Relaxed structures from a DFT study of interstitial Be at the As core of the 90° Shockley partial in GaAs (F-43m)

They can include metastable forms and reference structures, such as a clean host or a free molecule. Learned potentials proposed many of the starting structures, and made any amorphous part.

The defect in the dipole's cell (As288BeGa288, charge +2), relaxed in r2SCAN:
577
Lattice="19.6274 -19.6999 0.0151 21.968 19.6999 -0.0305 0 0 16.0337" pbc="T T T"
Ga 17.998 -12.704 0.007
As 10.982 -10.271 0.019
As 17.968 -10.246 0.006
As 24.875 -10.227 0.001
Ga 20.288 -9.427 0.006
As 20.325 -6.969 0.008
As 27.195 -6.984 0.004
Ga 29.499 -6.204 0.019
Ga 8.602 -6.131 0.01
Ga 15.702 -6.148 0.003
Ga 22.643 -6.144 0.008
As 29.539 -3.753 0.011
As 8.514 -3.666 0.013
As 15.826 -3.688 0.003
As 22.765 -3.685 0.011
Ga 18.188 -2.872 0.012
Ga 25.089 -2.858 0.008
As 3.492 -0.41 0.049
As 18.523 -0.426 0.014
Ga 20.855 0.426 0.012
As 35.441 2.835 -0.013
As 21.129 2.874 0.003
As 14.342 3.003 -0.003
Ga 30.578 3.635 0.039
Ga 23.46 3.712 0.001
Ga 16.633 3.755 -0.001
As 30.591 6.114 0.005
As 16.703 6.187 0.001
As 23.573 6.167 -0.002
Ga 32.937 6.934 -0.004
Ga 18.998 6.994 -0.008
Ga 25.902 6.983 -0.002
As 12.127 9.426 -0.008
As 19.024 9.439 -0.014
As 25.943 9.444 -0.009
Ga 14.437 10.185 0.001
Ga 21.321 10.266 -0.016
Ga 28.269 10.263 -0.005
As 14.419 12.614 0.017
As 28.25 12.729 -0.017
Ga 23.592 13.546 -0.025
Ga 31.854 -3.071 0.129
Ga 7.903 0.432 0.065
Ga 13.89 0.621 0.249
As 32.377 -0.677 0.498
Ga 11.616 0.623 1.34
As 34.585 -0.633 1.695
Ga 12.175 -6.07 1.945
As 12.235 -3.581 1.862
Ga 35.102 -3.052 1.938
Ga 39.361 0.469 1.901
As 10.958 2.941 1.905
As 16.989 -16.801 2
Ga 19.297 -15.969 2.007
As 19.172 -13.521 2.009
As 26.042 -13.49 1.99
Ga 14.462 -12.756 2.01
Ga 21.476 -12.698 2.008
As 14.462 -10.271 2.007
As 21.442 -10.246 2.008
As 28.301 -10.242 1.995
Ga 30.605 -9.484 2.009
Ga 9.814 -9.407 2.022
Ga 16.797 -9.437 2.013
Ga 23.744 -9.415 2.01
As 30.595 -7.056 2.022
As 16.841 -6.968 2.02
As 23.775 -6.965 2.011
As 9.829 -6.912 2.01
Ga 19.18 -6.152 2.016
Ga 26.081 -6.15 2.009
As 5.032 -3.671 2.014
As 19.311 -3.691 2.025
As 26.181 -3.695 2.016
Ga 21.655 -2.854 2.019
Ga 28.491 -2.902 2.025
Ga 14.669 -2.828 1.984
As 21.99 -0.407 2.009
As 28.759 -0.444 2.004
Ga 17.474 0.429 2.025
Ga 24.366 0.429 1.986
As 4.238 2.883 1.995
As 17.704 2.878 2.004
As 24.62 2.88 1.995
Ga 34.127 3.52 1.989
Ga 20.012 3.708 2.005
Ga 26.984 3.679 1.995
Ga 6.488 3.774 1.961
Ga 13.205 3.829 1.978
As 34.101 6.037 2.002
As 27.074 6.148 1.995
As 13.264 6.245 2.003
As 20.12 6.161 1.998
Ga 8.698 7.029 1.952
Ga 15.573 6.986 2.007
Ga 22.43 6.992 1.999
Ga 29.418 6.957 2.013
As 15.581 9.418 2.012
As 22.47 9.45 1.992
As 29.454 9.44 1.997
Ga 17.875 10.231 1.99
Ga 24.784 10.274 1.993
As 17.847 12.676 1.972
As 24.764 12.736 1.984
Ga 20.132 13.513 1.976
Ga 27.082 13.565 1.99
As 20.037 15.969 1.952
Ga 22.313 16.815 1.96
As 22.029 19.279 1.954
Ga 32.908 -6.362 2.057
As 32.885 -3.956 2.117
Ga 7.351 -2.807 2.054
As 15.17 -0.407 2.066
Ga 4.654 0.44 2.051
As 31.669 2.784 2.086
As 7.039 -0.349 2.195
Ga 31.031 0.393 2.198
As 11.757 -0.371 3.672
Be 33.989 -0.286 3.828
Ga 11.171 -2.772 3.917
As 38.374 -0.469 3.917
Ga 9.853 3.823 3.935
As 9.843 6.248 3.948
As 20.446 -16.813 4.012
Ga 22.735 -15.972 4.014
As 15.674 -13.535 4.014
As 22.623 -13.524 4.012
Ga 18.001 -12.71 4.014
Ga 24.912 -12.693 4.009
As 10.977 -10.279 4.02
As 17.971 -10.255 4.013
As 24.876 -10.246 4.011
Ga 13.296 -9.404 4.003
Ga 20.292 -9.43 4.013
Ga 27.172 -9.435 4.004
As 20.334 -6.974 4.015
As 27.181 -6.994 4.015
As 13.321 -6.912 3.983
Ga 29.482 -6.229 4.027
Ga 15.676 -6.121 4.02
Ga 22.65 -6.139 4.016
Ga 8.673 -6.024 4.019
As 29.513 -3.791 4.04
As 36.27 -3.787 3.953
As 15.772 -3.651 4.031
As 22.78 -3.683 4.02
As 8.697 -3.511 4.023
Ga 3.801 -2.88 4.009
Ga 18.154 -2.856 4.019
Ga 25.103 -2.851 4.029
As 3.477 -0.421 4.011
As 25.423 -0.403 4.033
Ga 1.158 0.439 3.986
Ga 20.848 0.427 4.019
As 35.44 2.812 4.016
As 14.283 2.885 3.964
As 21.138 2.876 4.004
As 28.112 2.872 4.032
As 7.572 3.001 3.986
Ga 16.581 3.696 4.004
Ga 23.472 3.711 4.001
Ga 37.775 3.719 3.982
As 16.679 6.145 4.009
As 30.57 6.123 4.037
As 23.585 6.171 3.998
Ga 32.922 6.924 4
Ga 12.135 7.032 4.004
Ga 18.981 6.966 4.003
Ga 25.914 6.994 3.997
As 19.013 9.417 3.996
As 12.13 9.456 4.006
As 25.963 9.463 3.993
Ga 14.445 10.197 4.026
Ga 21.311 10.25 3.996
Ga 28.294 10.298 3.998
As 14.432 12.622 4.05
As 21.281 12.707 3.987
As 28.305 12.783 3.988
Ga 16.705 13.464 3.977
Ga 23.582 13.532 3.985
As 23.472 15.989 3.973
Ga 18.9 16.749 3.969
Ga 31.797 -3.063 4.106
As 18.493 -0.409 4.065
Ga 14.057 0.422 4.06
Ga 27.768 0.433 4.066
Ga 30.501 3.651 4.082
As 31.939 -0.628 4.19
Ga 36.24 0.504 4.324
Ga 8.059 0.618 4.258
Ga 10.326 0.619 5.351
As 34.804 -0.574 5.924
As 10.94 2.938 5.915
As 16.981 -16.827 6.018
Ga 19.289 -15.98 6.02
As 19.166 -13.529 6.021
As 26.045 -13.487 6.024
Ga 14.459 -12.749 6.017
Ga 21.474 -12.703 6.019
As 14.462 -10.269 6.003
As 21.44 -10.248 6.019
As 28.313 -10.238 6.004
Ga 30.614 -9.457 6.023
Ga 9.811 -9.411 6.022
Ga 16.797 -9.443 6.014
Ga 23.743 -9.413 6.013
As 16.843 -6.978 6.01
As 23.777 -6.961 6.021
As 30.615 -7.026 6.03
As 9.827 -6.916 6.021
Ga 19.178 -6.158 6.014
Ga 12.171 -6.071 6.005
Ga 26.086 -6.142 6.022
As 5.011 -3.698 6.006
As 19.304 -3.7 6.012
As 26.196 -3.686 6.037
As 12.225 -3.577 6.002
Ga 35.19 -2.992 5.973
Ga 21.642 -2.864 6.015
Ga 7.323 -2.832 6.009
As 21.947 -0.414 6.017
Ga 4.502 0.444 6.037
Ga 24.267 0.445 6.007
Ga 39.381 0.427 5.989
As 4.237 2.895 6.006
As 17.688 2.866 6.011
As 24.591 2.889 6.016
Ga 34.129 3.564 6.029
Ga 13.23 3.736 5.973
Ga 20.007 3.694 6.007
Ga 26.943 3.718 6.026
Ga 6.5 3.777 6.017
As 34.097 6.064 6
As 13.254 6.178 5.992
As 20.118 6.151 6.006
As 27.056 6.175 6.014
Ga 8.708 7.026 5.967
Ga 15.556 6.966 6.014
Ga 22.431 6.98 6.004
Ga 29.401 6.975 6.032
As 15.578 9.404 6.027
As 22.469 9.438 6
As 29.447 9.451 6.01
Ga 17.872 10.224 5.999
Ga 24.783 10.26 5.998
As 17.847 12.67 5.987
As 24.757 12.721 5.989
Ga 20.131 13.513 5.996
Ga 27.073 13.543 5.988
As 20.036 15.97 5.992
Ga 22.316 16.816 5.984
As 22.072 19.284 5.986
Ga 32.915 -6.266 6.063
As 32.925 -3.837 6.108
Ga 28.508 -2.869 6.053
Ga 14.635 -2.799 6.057
As 6.794 -0.409 6.094
As 28.883 -0.427 6.103
Ga 17.323 0.425 6.069
As 31.698 2.796 6.101
As 14.925 -0.345 6.196
Ga 31.299 0.362 6.315
As 10.197 -0.396 7.675
Ga 10.831 -2.797 7.917
Ga 35.942 0.43 7.877
Ga 9.868 3.79 7.932
As 20.445 -16.817 8.026
Ga 22.731 -15.977 8.027
As 15.668 -13.535 8.02
As 22.625 -13.525 8.023
Ga 17.992 -12.707 8.023
Ga 24.905 -12.663 8.017
As 10.971 -10.275 8.028
As 17.963 -10.25 8.022
As 24.879 -10.223 8.018
Ga 13.301 -9.434 8.009
Ga 20.283 -9.43 8.021
Ga 27.181 -9.423 8.008
As 13.348 -6.957 7.989
As 20.318 -6.974 8.023
As 27.201 -6.979 8.021
Ga 15.695 -6.153 8.017
Ga 29.507 -6.202 8.034
Ga 8.601 -6.13 8.026
Ga 22.635 -6.146 8.022
As 29.569 -3.755 8.049
As 36.26 -3.816 7.995
As 8.514 -3.665 8.03
As 15.819 -3.693 8.016
As 22.748 -3.69 8.026
Ga 3.83 -2.87 8.024
Ga 18.179 -2.877 8.022
Ga 25.063 -2.855 8.022
As 18.508 -0.43 8.021
As 25.334 -0.403 8.021
As 38.24 -0.441 7.958
Ga 1.171 0.434 8.049
Ga 20.832 0.428 8.011
Ga 27.652 0.44 7.995
As 35.423 2.832 8.002
As 7.623 2.898 8
As 21.125 2.874 8.017
As 28.086 2.87 8.032
As 14.344 3.003 8.012
Ga 23.455 3.714 8.022
Ga 37.748 3.714 7.99
Ga 16.637 3.752 8.012
As 30.561 6.116 8.043
As 9.837 6.22 7.965
As 16.706 6.184 8.017
As 23.572 6.169 8.016
Ga 32.91 6.93 8.005
Ga 12.136 6.995 7.993
Ga 19.001 6.993 8.01
Ga 25.899 6.987 8.023
As 12.132 9.424 7.998
As 19.024 9.439 8.008
As 25.942 9.447 8.011
Ga 14.432 10.21 8.028
Ga 21.323 10.26 8.005
Ga 28.269 10.26 8.018
As 21.293 12.714 8
As 28.249 12.728 8.002
Ga 16.7 13.446 7.996
Ga 23.595 13.54 7.997
As 23.495 15.998 7.99
Ga 18.869 16.791 7.991
As 3.506 -0.412 8.084
Ga 7.903 0.432 8.084
Ga 30.486 3.639 8.087
As 14.41 12.646 8.056
Ga 31.874 -3.027 8.163
Ga 13.895 0.62 8.261
As 32.292 -0.623 8.54
Ga 11.618 0.622 9.358
As 34.644 -0.588 9.669
As 12.234 -3.582 9.877
As 10.96 2.941 9.92
As 16.978 -16.816 10.013
Ga 19.283 -15.976 10.024
As 19.165 -13.528 10.023
As 26.043 -13.492 10.007
Ga 14.453 -12.756 10.027
Ga 21.47 -12.704 10.023
As 14.457 -10.272 10.021
As 21.435 -10.252 10.022
As 28.306 -10.246 10.008
Ga 30.617 -9.499 10.017
Ga 9.811 -9.408 10.037
Ga 16.792 -9.44 10.029
Ga 23.737 -9.423 10.024
As 30.61 -7.075 10.022
As 16.834 -6.972 10.035
As 23.764 -6.974 10.025
As 9.828 -6.913 10.025
Ga 19.17 -6.157 10.03
Ga 26.07 -6.164 10.022
Ga 12.174 -6.071 9.96
As 5.035 -3.671 10.037
As 19.291 -3.697 10.039
As 26.154 -3.711 10.021
Ga 35.091 -2.999 9.969
Ga 21.627 -2.86 10.03
Ga 28.456 -2.915 10.033
Ga 14.668 -2.83 10
As 28.69 -0.457 9.989
As 21.9 -0.408 10.037
Ga 17.473 0.427 10.041
Ga 24.229 0.445 10.021
Ga 39.3 0.436 9.973
As 4.241 2.881 10.016
As 17.703 2.874 10.02
As 24.592 2.885 10.031
Ga 34.109 3.554 10.013
Ga 20.011 3.705 10.024
Ga 26.958 3.701 10.048
Ga 6.49 3.773 9.979
Ga 13.207 3.828 9.994
As 34.083 6.058 9.999
As 13.264 6.244 10.018
As 20.121 6.158 10.017
As 27.061 6.163 10.032
Ga 8.701 7.026 9.966
Ga 15.574 6.984 10.021
Ga 22.43 6.991 10.02
As 15.582 9.417 10.026
As 22.472 9.448 10.014
As 29.452 9.437 10.025
Ga 17.875 10.234 10.016
Ga 24.785 10.275 10.014
As 17.844 12.68 10.01
As 24.766 12.736 10.006
Ga 20.127 13.521 10.001
Ga 27.084 13.565 10.01
As 20.028 15.977 9.991
Ga 22.305 16.817 9.988
As 21.993 19.276 9.988
Ga 32.898 -6.298 10.101
Ga 7.354 -2.808 10.074
As 15.167 -0.408 10.083
Ga 4.66 0.439 10.082
As 31.662 2.75 10.101
Ga 29.412 6.953 10.055
As 32.855 -3.868 10.195
As 7.044 -0.349 10.217
Ga 30.975 0.357 10.357
As 11.76 -0.372 11.691
Ga 35.713 0.407 11.833
Ga 11.173 -2.773 11.935
As 38.102 -0.429 11.906
As 20.436 -16.818 12.027
Ga 22.725 -15.979 12.03
As 15.669 -13.545 12.023
As 22.613 -13.533 12.028
Ga 17.991 -12.716 12.026
Ga 24.903 -12.708 12.024
As 10.976 -10.274 12.035
As 17.966 -10.259 12.027
As 24.861 -10.266 12.026
Ga 27.157 -9.469 12.017
Ga 13.298 -9.401 12.018
Ga 20.285 -9.437 12.027
As 20.322 -6.981 12.029
As 27.154 -7.038 12.024
As 13.321 -6.91 11.999
Ga 29.463 -6.329 12.023
Ga 22.636 -6.15 12.028
Ga 15.676 -6.12 12.037
Ga 8.676 -6.026 12.038
As 29.448 -3.916 12.013
As 15.768 -3.651 12.05
As 22.749 -3.696 12.029
As 36.234 -3.748 11.995
As 8.701 -3.513 12.041
Ga 3.799 -2.877 12.028
Ga 18.148 -2.858 12.041
Ga 25.062 -2.869 12.025
As 3.46 -0.42 12.031
As 25.314 -0.415 12.024
Ga 1.13 0.431 12.011
Ga 27.622 0.401 11.976
As 28.122 2.831 12.05
As 35.407 2.847 11.985
As 14.283 2.886 11.983
As 21.127 2.876 12.031
As 7.574 2.999 12.004
Ga 16.582 3.691 12.021
Ga 23.458 3.718 12.031
Ga 37.742 3.699 11.979
Ga 9.855 3.822 11.952
As 16.68 6.14 12.023
As 9.843 6.246 11.964
As 23.58 6.176 12.024
Ga 32.925 6.932 12.014
Ga 12.136 7.027 12.021
Ga 18.981 6.963 12.021
Ga 25.908 7.004 12.028
As 19.014 9.414 12.015
As 12.129 9.45 12.024
As 25.963 9.47 12.017
Ga 14.443 10.192 12.036
Ga 21.311 10.253 12.015
Ga 28.295 10.303 12.02
As 21.28 12.71 12.006
As 28.307 12.785 12.008
Ga 16.688 13.495 12.005
Ga 23.58 13.535 12.004
As 23.471 15.992 11.995
Ga 18.856 16.818 11.974
As 18.471 -0.41 12.095
Ga 14.06 0.422 12.081
Ga 20.816 0.43 12.062
Ga 30.55 3.597 12.111
As 30.582 6.089 12.07
As 14.429 12.618 12.06
Ga 31.665 -3.05 12.197
Ga 8.065 0.618 12.276
As 31.139 -0.646 12.687
Ga 10.331 0.619 13.372
As 28.872 -0.614 13.811
As 34.819 -0.47 13.9
Ga 39.238 0.424 13.943
As 10.941 2.939 13.933
As 16.954 -16.822 14.021
Ga 19.268 -15.988 14.028
As 19.155 -13.536 14.034
As 26.041 -13.492 14.04
Ga 14.5 -12.706 14.027
Ga 21.463 -12.713 14.034
As 21.428 -10.26 14.034
As 14.481 -10.239 14.019
As 28.306 -10.248 14.022
Ga 30.61 -9.475 14.045
Ga 9.815 -9.413 14.042
Ga 16.811 -9.426 14.03
Ga 23.729 -9.434 14.029
As 16.851 -6.965 14.028
As 23.753 -6.986 14.034
As 9.83 -6.918 14.041
Ga 19.184 -6.152 14.033
Ga 26.059 -6.193 14.031
Ga 12.173 -6.07 14.024
As 5.013 -3.695 14.021
As 19.308 -3.695 14.033
As 26.123 -3.746 14.034
As 12.227 -3.577 14.022
Ga 28.425 -3.017 14.001
Ga 21.645 -2.862 14.038
Ga 35.08 -2.939 13.988
Ga 7.325 -2.832 14.025
As 21.952 -0.413 14.047
Ga 4.503 0.443 14.046
Ga 24.273 0.446 14.039
As 4.234 2.893 14.02
As 17.683 2.867 14.033
As 24.6 2.889 14.034
Ga 13.23 3.737 13.993
Ga 20.001 3.693 14.031
Ga 26.96 3.705 14.024
Ga 34.216 3.681 14.025
Ga 6.498 3.774 14.033
As 20.116 6.149 14.026
As 34.149 6.143 14.015
As 13.252 6.179 14.013
As 27.064 6.166 14.03
Ga 8.704 7.018 13.985
Ga 15.557 6.959 14.026
Ga 22.425 6.983 14.025
Ga 29.41 6.973 14.044
As 15.58 9.393 14.033
As 22.468 9.441 14.018
As 29.451 9.449 14.026
Ga 17.87 10.227 14.012
Ga 24.781 10.265 14.018
As 17.843 12.676 13.997
As 24.758 12.724 14.006
Ga 20.122 13.532 14.003
Ga 27.074 13.547 14.004
As 20.016 15.992 13.984
Ga 22.297 16.83 13.991
As 21.976 19.289 13.978
As 30.602 -7.048 14.051
Ga 32.904 -6.303 14.069
As 32.874 -3.875 14.115
Ga 14.636 -2.798 14.078
As 6.795 -0.409 14.108
Ga 17.318 0.426 14.101
As 31.894 2.813 14.121
As 14.922 -0.344 14.221
Ga 32.565 0.424 14.329
As 10.196 -0.397 15.691
Ga 10.831 -2.797 15.935
Ga 35.914 0.414 15.906
As 20.437 -16.817 16.032
Ga 22.726 -15.979 16.039
As 15.676 -13.528 16.037
As 22.621 -13.527 16.038
Ga 24.902 -12.666 16.033
Ga 13.31 -9.427 16.03
Ga 27.177 -9.427 16.026
As 13.353 -6.951 16.008
As 36.244 -3.795 15.968
Ga 3.827 -2.866 16.033
As 25.484 -0.413 15.973
As 38.213 -0.44 15.989
Ga 1.149 0.433 16.021
Ga 27.868 0.431 15.959
As 7.622 2.897 16.016
As 28.171 2.869 16.002
Ga 37.756 3.719 16.008
Ga 9.867 3.79 15.951
As 9.834 6.219 15.985
Ga 12.133 6.997 16.015
As 21.291 12.721 16.004
Ga 16.694 13.459 15.997
As 23.491 16.004 15.992
Ga 18.862 16.793 15.993
